First-principles data

| Crystal | Case | Theory | Remark | Result |
|---|---|---|---|---|
| intermediate 1 in the scission of the Si-O bond of SiO2 (cluster model SiF3-OSiH3) by H3PO4 in an aqueous medium | 3 further explicit waters, etchant at 1 mol/L, associative path; at this point: adduct | ωB97M-V/SMD//B3LYP-D4 | - | Si-O Wiberg bond order (bond to the leaving group) 0.71; intrinsic atomic orbital charge on the central Si 2.00 e; intrinsic atomic orbital charge on the leaving O -1.02 e |
| third transition state in the aqueous cleavage of the Si-O bond of Si(OH)3-OAl(OH)3⁻ (a cluster model of a silicate of Al) by HF2⁻ | 3 further explicit waters, etchant at 1 mol/L, associative path; at this point: Si-O breaks | ωB97M-V/SMD//B3LYP-D4 | continuum solvation is poor at so high a charge | Si-O Wiberg bond order (bond to the leaving group) 0.23; intrinsic atomic orbital charge on the central Si 1.93 e; intrinsic atomic orbital charge on the leaving O -0.93 e |
| second transition state for Si–O bond breaking in SiO2 wet etching by aqueous F⁻ (cluster model Si(OSiH3)(OH)2-OSiH3) | 3 further explicit waters, etchant at 1 mol/L, associative path; at this point: Si-O breaks | ωB97M-V/SMD//B3LYP-D4 | - | Si-O Wiberg bond order (bond to the leaving group) 0.18; intrinsic atomic orbital charge on the central Si 1.94 e; intrinsic atomic orbital charge on the leaving O -1.03 e |
| the first intermediate in the aqueous cleavage of the Si-O bond of SiF3-OSi(OH)3 (a cluster model of SiO2) by NH3 | 3 further explicit waters, etchant at 1 mol/L, associative path; at this point: adduct | ωB97M-V/SMD//B3LYP-D4 | - | Si-O Wiberg bond order (bond to the leaving group) 0.70; intrinsic atomic orbital charge on the central Si 2.02 e; intrinsic atomic orbital charge on the leaving O -1.03 e; Si-N Wiberg bond order (new bond) 0.46 |
| first transition state in the aqueous cleavage of the Si-O bond of Si(NHSiH3)2(OH)-OSiH3 (a cluster model of silicon oxynitride) by F⁻ | 3 further explicit waters, etchant at 1 mol/L, associative path; at this point: Si-F forms | ωB97M-V/SMD//B3LYP-D4 | - | Si-O Wiberg bond order (bond to the leaving group) 0.65; intrinsic atomic orbital charge on the central Si 1.82 e; intrinsic atomic orbital charge on the leaving O -1.02 e; Si-F Wiberg bond order (forming bond) 0.13 |
| third transition state in the aqueous cleavage of the Si-O bond of Si(OH)3-OAl(OH)3⁻ (a cluster model of a silicate of Al) by OH⁻ | 3 further explicit waters, etchant at 1 mol/L, associative path; at this point: Si-O breaks | ωB97M-V/SMD//B3LYP-D4 | continuum solvation is poor at so high a charge | Si-O Wiberg bond order (bond to the leaving group) 0.24; intrinsic atomic orbital charge on the central Si 1.88 e; intrinsic atomic orbital charge on the leaving O -0.94 e |
| fourth transition state in the aqueous cleavage of the Si-O bond of Si(OSiH3)F2-OSiH3 (a cluster model of SiO2) by HF | 4 further explicit waters, etchant at 1 mol/L, associative path; at this point: Si-O breaks | ωB97M-V/SMD//B3LYP-D4 | - | Si-O Wiberg bond order (bond to the leaving group) 0.05; intrinsic atomic orbital charge on the central Si 2.01 e; intrinsic atomic orbital charge on the leaving O -0.91 e |
| second intermediate in the aqueous cleavage of the Si-O bond of Si(C2H5)(OH)2-OSiH3 (a cluster model of a low-k film or a silane's monolayer) by HF with H3O⁺ | 3 further explicit waters, etchant at 1 mol/L, its parts already together, associative path; at this point: adduct | ωB97M-V/SMD//B3LYP-D4 | - | Si-O Wiberg bond order (bond to the leaving group) 0.36; intrinsic atomic orbital charge on the central Si 1.84 e; intrinsic atomic orbital charge on the leaving O -0.86 e; Si-F Wiberg bond order (new bond) 0.53 |
| intermediate in the aqueous cleavage of the Si-O bond of Si(OSi(OH)3)F2-OSi(OH)3 (a cluster model of SiO2) by OH⁻ | 3 further explicit waters, etchant at 1 mol/L, associative path; at this point: adduct | ωB97M-V/SMD//B3LYP-D4 | - | Si-O Wiberg bond order (bond to the leaving group) 0.66; intrinsic atomic orbital charge on the central Si 1.95 e; intrinsic atomic orbital charge on the leaving O -1.02 e |
| aqueous Si(CH3)(OH)2-OSiH3 | before any attack on the bond shown by the dash | ωB97M-V/SMD//B3LYP-D4 | - | Si-O Wiberg bond order (bond to the leaving group) 0.72; intrinsic atomic orbital charge on the central Si 1.86 e; intrinsic atomic orbital charge on the leaving O -1.02 e; HOMO energy -10.980 eV; LUMO energy (may be a diffuse state) 0.730 eV |
| the second intermediate in the aqueous cleavage of the Si-O bond of Si(OH)-O at a bridgehead of the cage Si(OSiH2O)3SiH (a cluster model of SiO2) by acid hydrolysis with H3O⁺ | 3 further explicit waters, etchant at 1 mol/L, associative path; at this point: adduct | ωB97M-V/SMD//B3LYP-D4 | - | Si-O Wiberg bond order (bond to the leaving group) 0.37; intrinsic atomic orbital charge on the central Si 1.89 e; intrinsic atomic orbital charge on the leaving O -0.84 e |
| first intermediate in the aqueous cleavage of the Si-O bond of Si(NH2)3-OSiH3 (a cluster model of silicon oxynitride) by HF with H3O⁺ | 3 further explicit waters, etchant at 1 mol/L, its parts already together, associative path; at this point: adduct | ωB97M-V/SMD//B3LYP-D4 | - | Si-O Wiberg bond order (bond to the leaving group) 0.65; intrinsic atomic orbital charge on the central Si 1.80 e; intrinsic atomic orbital charge on the leaving O -1.02 e; Si-F Wiberg bond order (new bond) 0.46 |
| first intermediate in the aqueous cleavage of the Si-O bond of Si(OH)2F-OSi(OH)3 (a cluster model of SiO2) by H3PO4 with H3O⁺ | 3 further explicit waters, etchant at 1 mol/L, its parts already together, associative path; at this point: adduct | ωB97M-V/SMD//B3LYP-D4 | - | Si-O Wiberg bond order (bond to the leaving group) 0.66; intrinsic atomic orbital charge on the central Si 1.94 e; intrinsic atomic orbital charge on the leaving O -1.02 e |
| first activated complex formed when an aqueous OH⁻ ion breaks the silicon–oxygen bond of the SiO2 model compound Si(OH)2F-OSi(OH)3 | 1 further explicit water, etchant at 1 mol/L, associative path; at this point: Si-O forms and H transfer | ωB97M-V/SMD//B3LYP-D4 | - | Si-O Wiberg bond order (bond to the leaving group) 0.72; intrinsic atomic orbital charge on the central Si 1.95 e; intrinsic atomic orbital charge on the leaving O -1.03 e; Si-O Wiberg bond order (forming bond) 0.24 |
| the first transition state in the aqueous cleavage of the Si-O bond of Si(OSiH3)F2-OSiH3 (a cluster model of SiO2) by water (helped by F⁻) | 3 further explicit waters, etchant at 1 mol/L, associative path; at this point: Si-O forms | ωB97M-V/SMD//B3LYP-D4 | - | Si-O Wiberg bond order (bond to the leaving group) 0.74; intrinsic atomic orbital charge on the central Si 2.01 e; intrinsic atomic orbital charge on the leaving O -1.01 e; Si-O Wiberg bond order (forming bond) 0.20 |
| the first intermediate in the aqueous cleavage of the Si-O bond of Si(OCH2CH3)3-OCH2CH3 by water | 3 further explicit waters, in pure water, associative path; at this point: adduct | ωB97M-V/SMD//B3LYP-D4 | - | Si-O Wiberg bond order (bond to the leaving group) 0.26; intrinsic atomic orbital charge on the central Si 1.85 e; intrinsic atomic orbital charge on the leaving O -0.57 e |